Simulation summary

Calculations on YPt2In in P63/mmc with Ziman's formula (on r²SCAN's electron-phonon coupling, with PBEsol's spin-orbit correction) yield a rise of the phonon-limited resistivity with temperature at 300 K in r2SCAN, with any correction for spin-orbit coupling of 0.347 % per K.

With Ziman's formula (on r²SCAN's electron-phonon coupling, with PBEsol's spin-orbit correction), we obtain for hexagonal Zr6IrSb2 in P-62m a rise of the phonon-limited resistivity with temperature at 300 K in r2SCAN, with any correction for spin-orbit coupling of 0.354 % per K.

Calculations on cubic RbPt4Sn12 in Im-3 with Ziman's formula (on r²SCAN's electron-phonon coupling, with PBEsol's spin-orbit correction) yield a rise of the phonon-limited resistivity with temperature at 300 K in r2SCAN, with any correction for spin-orbit coupling of 0.344 % per K.